Simulation summary

formula	space group	system	experiment	theory	remark	result
hafnium titanate	I-4m2	+1.5% (110) biaxial strain	HfTiO4 (orthorhombic, Pbcn): optical gap 3.42 eV (nanostructure, nanocrystalline sputtered film, allowed indirect transition, optical transmission)	RPBE	-	calculated band-gap energy 2.17 eV
K2Ca2AsSb	P4mm	-	-	DFT-PBEsol	doubtful	hole effective mass mh* harmonically averaged over directions 2.247 mₑ
antifluorite sodium monoxide	-	[001], [110] shear strain component = +4.5%	-	DFT-PBEsol	-	calculated band-gap energy 1.90 eV
wurtzite lithium fluoride	-	6 GPa	-	DFT-PBE	doubtful: it includes the strain energy of another functional's geometry	H − HB1 47.58 meV atom⁻¹